First-principles data

[r2SCAN+rVV10] MgMnBi2S4Cl2 in C2/m, No. 12, neutral Va_Bi center, periodic cell with 30 atoms (remark: not the ground state): net μ_spin per cell = 12 Bohr magnetons, max. atomic spin moment ms = 4.122 Bohr magnetons